DFT results

Calculations on hydrogen at an interstitial site complexed with a lanthanum substitutional on hafnium in monoclinic HfO<sub>2</sub> (charge -2, atom: Hf with 7 O at 1.98 to 2.33 Å and 1 H at 2.10 Å, 2.1 Å from the defect) with DFT-r2SCAN yield a ground-state Bader charge of Hf of 2.59 e and a Δq<sub>Bader</sub>(Hf) relative to the pristine bulk of -0.06 e.